Simulation summary

Crystal & Symmetry & System & Functional & Remark & Result \\
\hline
S-decorated O vacancy near the interface of amorphous SiO$_{2}$ on amorphous InGaZnO$_{4}$ & - & depth in a-SiO$_{2}$ = 0.3 Å, relative to interface 1 & HSE06 & one site in one model; this method missed its lab check & Fermi-contact term A$_{iso}$ for S-33, atom of highest spin density, q = +1 60.6 MHz \\
shorted FeCAP made of (001)-oriented Pca21 Hf$_{0.5}$Zr$_{0.5}$O$_{2}$ and (111)-oriented, titanium-terminated TiN electrodes & - & t = 8 cation planes, cation-ordered alloy, rock-salt TiN strained to lattice-match the film, sharp single-domain model, P measured from the cubic fluorite phase, 1/2 O vacancies per outermost cation at the top interface, P directed toward the top interface & PBEsol with a finer k-mesh on r2SCAN+rVV10 geometries & the same calculation in HSE06 missed its lab check; the film became distorted at an interface & φ$_{Bn}$ at the interface where P points from the electrode into the film 0.83 eV; φ$_{Bn}$ at the interface where P points from the film into the electrode 0.35 eV \\
amorphous In-Ga-Zn oxide (In:Ga:Zn = 4:1:1) & - & O atom (of a hydroxyl; neighbours In at 2.04 Å (which has 6 O), In at 2.10 Å (6 O); H at 1.025 Å; 1.02 Å from the defect) at interstitial H (charge -1; as a hydroxyl; nearest metals Zn at 2.5 Å, In at 2.5 Å, In at 2.7 Å, In at 2.8 Å and In at 3.0 Å) & r2SCAN & such values missed their lab check; a learned potential made the glass; metals trap two of the electrons, and in HSE06 such forms are almost never as stable as charge +1; includes a lasting rearrangement of the glass & ¹⁷O quadrupolar coupling constant C_Q 3.30 MHz; η (EFG) 0.63 \\
Si$_{3}$H$_{8}$* → SiH$_{3}$SiHSiH$_{3}$* + H* on CoSi(100) (Co/Si-terminated) with 1.3 nm⁻² of preadsorbed N,N'-diisopropylacetamidinate & - & 1.56 nm² cell, iPr-amd: N,N'-diisopropylacetamidinate & r2SCAN+rVV10//rev-vdW-DF2 & the same calculation in rev-vdW-DF2 missed its lab check on clean surfaces' barriers; an adsorbate has partly split; an adsorbed state may be short-lived; it may split as it lands; the slab's lower magnetic state isn't used & activation barrier relative to the adsorbed reactant 0.25 eV \\
H interstitial defect near the Al$_{2}$O$_{3}$–Al$_{0.25}$Ga$_{0.75}$N(0001) interface & - & 0.9 Å into the Al0.25Ga0.75N from interface 2, the N face, (000-1), of Al0.25Ga0.75N against Al2O3, bonded to 1 N at charge +1, bonded to 2 Al at charge -1, Fermi level at the VBM of Al0.25Ga0.75N, against H2 molecules & HSE06 & one site in one model; the H stays a proton, with its electrons on the stack's own atoms; not checked against measurements & formation energy (q = 0) 2.47 eV \\
reaction Ru(tmm)(CO)3* → Ru(CH2C(CH)CH2)(CO)3* + H* on Ru(10-15) precovered with 8.9 CO per nm² & - & 1.69 nm² cell, tmm: trimethylenemethane & harmonic transition-state theory on r2SCAN+rVV10//rev-vdW-DF2 & the same calculation in rev-vdW-DF2 missed its lab check on clean surfaces' barriers; an adsorbed state may be short-lived; may be too fast, as any rise to the separated fragments isn't counted & log10 of the forward rate constant in s⁻¹ at 200 °C 2.5; log10 of the forward rate constant in s⁻¹ at 300 °C 4.3; log10 of the forward rate constant in s⁻¹ at 400 °C 5.7 \\
a-In–Ga–Zn–O with cation ratio In:Ga:Zn = 1:1:2 & - & nearest metal to an H on metal at an O vacancy holding one H (charge -1; with two electrons trapped on metals) & HSE06 ΔSCF on r2SCAN geometries & not checked against measurements; a learned potential made the glass; some sites may ionize in a larger cell; some sites include a lasting rearrangement of the glass; most sites are probably less stable than at charge +1 & 1σ spread of the Zn 2p core-level binding-energy shift over 18 sites where that atom is Zn 0.34 eV \\
glassy Zr$_{2}$Al$_{2}$O$_{7}$ & - & one triplet O2 molecule, most stable site in a single supercell, center 1.71 Å from the nearest unperturbed host atom, shortest guest–host distance d(O–O) = 2.21 Å & rev-vdW-DF2 on r2SCAN+rVV10 geometries & not checked against measurements; a learned potential made the glass; the search can miss sites where the gas takes an electron or reacts; the gas is partly an ion, which semilocal DFT favours; some of the gas's spin passes to the glass & gas insertion energy E$_{ins}$ (w.r.t. the free gas, negative for binding) 1.51 eV \\
gaseous IrH(C2H4)CpBr & - & - & ωB97X-D3(BJ) & - & permanent electric dipole moment (μ) 5.75 D \\
wet-etch step in which NH$_{3}$ in water breaks the Si–Si bond of the SiH$_{3}$-SiH$_{3}$ model of silicon & - & microsolvated by 3 extra waters, 1 mol/L etchant, direct reaction without forming an adduct, not the most favorable path found & ωB97M-V/C-PCM//B3LYP-D4 & this method missed its lab check; rough, as a constrained structure stands in for a saddle & overall free-energy barrier ΔG‡ (25 °C, largest climb from the reactants or any earlier minimum) 147.0 kJ mol⁻¹ \\
Si–Ge bond cleavage in Si(GeH$_{3}$)$_{3}$-GeH$_{3}$ (a cluster model of SiGe) by HF together with H$_{3}$O⁺ in aqueous solution & - & reactants plus 3 explicit H2O, preformed etchant complex conc. 1 M, direct non-adduct route & ωB97M-V/C-PCM//B3LYP-D4 & this method missed its lab check; ωB97M-V's barriers for Ge and SiGe are far above those from measured etch rates & overall free-energy barrier ΔG‡ (25 °C, largest climb from the reactants or any earlier minimum) 176.4 kJ mol⁻¹; log10 of the per-bond transition state theory rate in s⁻¹ at 25 °C with 1 M preformed etchant complex -18.1 \\
bare α-Al2O3(0001) & - & reaction SiH4 → SiH3* + H* (dissociative adsorption), simulation box cross-sectional area: 1.37 nm2 & RPBE//r2SCAN+rVV10 & r2SCAN+rVV10 missed its lab check on barriers; other bonds change too & reaction barrier with respect to the adsorbed initial state 0.45 eV; transition-state energy relative to the separated reactants 0.42 eV; energy barrier in the reverse direction 1.88 eV \\
wurtzite AlN & P63mc & Ge on Al's site next to Li on Al's site, in its lowest form at each charge & r2SCAN & not checked against measurements & defect relaxation volume in charge state -1 at E$_{F}$ = E$_{VBM}$ 3.3 Å3; defect relaxation volume in charge state -1 at E$_{F}$ = E$_{CBM}$ -3.4 Å3; rate of change of the formation energy with equibiaxial tensile strain in (001), charge -1, Fermi level at the top of the valence band -180 meV/%; lowest slope of formation energy vs. tensile strain among defect orientations, uniaxial stress along [100], charge -1, Fermi level at the valence band maximum -65 meV/%; upper limit over orientations of the formation energy vs. tensile strain slope, uniaxial stress along [100], charge -1, Fermi energy at the valence band edge -64 meV/% \\
polar orthorhombic HfO$_{2}$ & Pca2$_{1}$, no. 29 & point defect Al$_{\mathrm{Hf}}$, N↑ − N↓ equivalent to 2 μB at q = +1 and 1 μB at q = 0 & HSE06 & the same atoms are lower as another defect; from an extrapolated curve; such barriers missed their lab check, and real ones can be far lower & Marcus barrier height for hole trapping at the defect with charge 0 0.10 eV \\
a-In–Ga–Zn–O with cation ratio In:Ga:Zn = 3:2:1 & - & Ga atom (neighbours O at 1.85, 1.87, 1.99 and 2.26 Å; H at 1.57 Å; nearest metal Ga at 3.12 Å; 1.57 Å from the defect) at an O vacancy holding one H (charge -1; as H on metal; the missing O was bonded to 1 In, 2 Ga and 1 Zn; nearest metals Ga at 1.8 Å, Ga at 2.2 Å, In at 2.5 Å, Ga at 3.0 Å and Zn at 3.2 Å) & r2SCAN & such values missed their lab check; a learned potential made the glass; it may ionize in a larger cell; metals trap two of the electrons, and in HSE06 such forms are almost never as stable as charge +1; includes a lasting rearrangement of the glass & C_Q(⁷¹Ga) 21.7 MHz; η (EFG) 0.84 \\
the product complex of the gas-phase ligand exchange ZrF4 + SiH2I2 → ZrF3I + SiH2FI & - & singlet & PBE0-D3(BJ)//ωB97X-D3(BJ) & not checked against measurements & H$_{rel}$ (298 K, separated reactants as zero) -40.3 kJ mol⁻¹ \\
non-crystalline Ga$_{2}$O$_{3}$ & - & O atom (bonded to 3 Ga; 2.43 Å from the defect) at an O vacancy with one H 2.6 Å away (charge -1; as H on metal; the missing O was bonded to 4 Ga; the metals nearest to the vacant site are Ga at 1.5 Å, Ga at 1.8 Å, Ga at 2.3 Å, Ga at 2.3 Å and Ga at 3.3 Å) & r2SCAN & not checked against measurements; a learned potential made the glass; metals trap two of the electrons; without the cell's charged background, about 0.2 eV higher per unit of positive charge; with the core hole its sign may differ & initial-state ΔBE(O 1s) vs. the O mean in the defect-free film -0.42 eV; ΔE$_{B}$(O 1s, initial state) with respect to the same site in the defect-free cell 0.33 eV \\
CH$_{2}$N* → HCN* + H* on Si/Ti-terminated Ti$_{5}$Si$_{3}$(0001) & - & - & harmonic transition-state theory on RPBE//rev-vdW-DF2 & the program warned about an electronic state & log10 of the forward rate constant in s⁻¹ at 200 °C 7.6; log10 of the forward rate constant in s⁻¹ at 300 °C 8.5; log10 of the forward rate constant in s⁻¹ at 400 °C 9.2; log10 of the backward rate constant in site⁻¹ s⁻¹ at 300 °C and unit coverages -4.4 \\
low quartz (SiO$_{2}$) & - & nearest-neighbor B$_{\mathrm{Si}}$–S$_{\mathrm{O}}$ pair, charge 0, spin 1/2, about C1 symmetry, nucleus: B with 3 O at 1.37 Å, part of the defect, 2.52 Å from the atom with the most spin & HSE06 & - & ¹¹B quadrupolar coupling constant C$_{Q}$ 3.26 MHz; quadrupole asymmetry parameter 0.10; N↑ − N↓ in the atom's Voronoi cell -0.003 electrons; p-projected spin magnetization within the atom's PAW sphere -0.002 electrons \\
rhombohedral perovskite AlLaO$_{3}$ & - & point defect Hf$_{\mathrm{Al}}$, energetically preferred configuration in each charge state & r2SCAN & rough, as the host's stress is far from linear; not checked against measurements & defect relaxation volume in charge state +1 at E$_{F}$ = E$_{VBM}$ 15.8 Å3; defect relaxation volume in charge state +1 at E$_{F}$ = E$_{CBM}$ 14.9 Å3; rate of change of the formation energy with equibiaxial tensile strain in (001), charge +1, Fermi level at the top of the valence band -327 meV/%; ∂E$_{form}$/∂ε for [100] uniaxial loading with free lateral relaxation, tensile strain positive, charge +1, Fermi energy at the VBM -73 meV/% \\
Si(110):H with a single H on every topmost Si atom & - & F atom (bonded to Si of the surface; accepting an H bond from N) of reacted NF3 (split into F2HN (with H from the slab, with no bond to the surface) and F (on Si)), adsorbate coverage of 0.80 per nm² & r2SCAN on r2SCAN+rVV10 geometries & other products may be lower & F Bader charge (ground state) -0.87 e; Bader charge on F in the core-hole state, including the charge of the hole -0.07 e; core-hole-induced increase in the adsorbate's Bader electron count (overestimates CT) 0.18 \\
amorphous indium-gallium oxide (2:1 In:Ga) & - & In atom (with a share of the trapped electrons; neighbours O at 2.12, 2.19, 2.26, 2.45 and 2.65 Å; nearest metal Ga at 2.79 Å; 1.64 Å from the defect) at an O vacancy (charge 0; the missing O was bonded to 2 In and 1 Ga; nearest metals In at 1.6 Å, Ga at 1.7 Å, In at 2.6 Å, In at 3.3 Å and In at 3.6 Å) & LAK ΔSCF on r2SCAN geometries & not checked against measurements; a learned potential made the glass & In 3d XPS binding energy shift vs. the mean over In atoms in the defect-free film -0.02 eV \\
a-In–Ga–Zn–O with cation ratio In:Ga:Zn = 2:1:2 & - & O atom (bonded to 2 In, 1 Ga and 1 Zn; 3.09 Å from the defect) at interstitial H (charge -1; as a hydroxyl; nearest metals Zn at 2.4 Å, In at 2.5 Å, Zn at 2.6 Å, Zn at 3.0 Å and In at 3.0 Å) & LAK on r2SCAN geometries & such values missed their lab check; a learned potential made the glass; it may ionize in a larger cell; metals trap two of the electrons, and in HSE06 such forms are almost never as stable as charge +1; includes a lasting rearrangement of the glass & ¹⁷O quadrupolar coupling constant C_Q 3.39 MHz \\
HfZrO4 & Pc & Sr on Hf's site next to Ti on Hf's site, an ordered alloy, in its lowest form at each charge & r2SCAN & the pair may not be bound; not checked against measurements & defect relaxation volume in charge state -4 at E$_{F}$ = E$_{VBM}$ 19.9 Å3; defect relaxation volume in charge state -4 at E$_{F}$ = E$_{CBM}$ 11.6 Å3 \\
zinc-blende GaP & F-43m & Te on P's site next to interstitial H, charge +1, spin 1/2, about Cs symmetry, nucleus: Ga with 4 P at 2.34 to 2.38 Å and 1 H at 2.56 Å, 3.92 Å from the atom with the most spin, mean of 2 alike & HSE06 & this charge is never the stable one; the isotropic part lacks core polarization & ⁶⁹Ga A-tensor eigenvalue of least magnitude 228 MHz; ⁶⁹Ga A-tensor eigenvalue of intermediate magnitude 228 MHz; ⁶⁹Ga principal hyperfine coupling constant (largest in magnitude) 255 MHz \\
InAlP2 (P-4m2) with C on 6.25% of the In sites (6.8×10²⁰ cm⁻³) & - & ordered alloy, periodic array of neutral dopants, at the undoped r2SCAN lattice, site symmetry m, no spin-orbit coupling & LAK on r2SCAN geometries & not checked against measurements & computed undoped host band gap 2.325 eV \\
AlAs & F$\bar{4}$3m, no. 216 & Fe_Al at the As core of the 30° Shockley partial dislocation, Burgers vector 1/6⟨112⟩, line along ⟨110⟩, glide plane (111), core structure: glide set, with its core atoms paired along the line, one defect per 16.1 Å of line & HSE06 on r2SCAN geometries & the same calculation in r2SCAN missed its lab check in Si; includes the potential of a charged line, which depends on the cell & dislocation binding energy for a Fermi level 0.68 eV above the valence band maximum, positive if attractive 0.44 eV; dislocation binding energy for a Fermi level 1.34 eV above the valence band maximum, positive if attractive 0.58 eV \\
glassy Hf$_{2}$Si$_{2}$O$_{5}$N$_{2}$ & - & one Ar atom, site of lowest insertion energy in one supercell, nearest atom of the unperturbed glass 2.61 Å from its center, tightest contact Ar–O 2.81 Å & r2SCAN on r2SCAN+rVV10 geometries & not checked against measurements; a learned potential made the glass & gas insertion energy E$_{ins}$ (w.r.t. the free gas, negative for binding) 0.46 eV \\
AbBcBbA BcCaCcB to AbBcBbA CaAbAaC sliding transition of a parallel MoGe$_{2}$N$_{4}$ bilayer & - & stacking listed bottom to top, anions in uppercase & LDA & not checked against measurements; the LDA lacks long-range dispersion & interlayer binding energy E$_{b}$ 10.07 meV/Å² \\
carbon & #227 & substitutional erbium dopant, defects of charge +1 at 1 × 10²⁰ cm⁻³, no scattering by free electrons or holes & r2SCAN + T-matrix and Boltzmann transport & this method missed its lab check on dopants that give free carriers; may not be converged in the phonon mesh; rough, as its electronic state depends on the k-points; its structure depends on the supercell's size & loss of lattice thermal conductivity (LTC) at room temperature 88 %; 300 K thermal resistivity rise due to defects 3.0 m K/kW \\
gaseous CoCp(PMe3) & - & name: (cyclopentadienyl)(trimethylphosphine)cobalt & ωB97X-D3(BJ) & - & Hirshfeld charge on Co 0.02 e; Hirshfeld charge of the cyclopentadienyl ligand -0.24 e; Hirshfeld charge on the PMe3 ligand 0.22 e; Hirshfeld spin population ρ$_{spin}$(Co) 1.87; Hirshfeld spin density on the cyclopentadienyl ligand 0.11; trimethylphosphine ligand spin population (Hirshfeld analysis) 0.03 \\
hexagonal La$_{2}$O$_{3}$ & - & nearest-neighbor Y$_{\mathrm{La}}$–V$_{\mathrm{O}}$ pair, charge +1, spin 1/2, on the O site with 6 La at a mean 2.73 Å, about Cs symmetry, nucleus: La with 6 O at 2.30 to 2.72 Å, with the most spin, mean of 2 alike & PBEsol on HSE06 geometries & the isotropic part lacks core polarization & isotropic HFCC for lanthanum-139 142 MHz; b(¹³⁹La) (A∥ = a$_{iso}$ + 2b) 21.5 MHz \\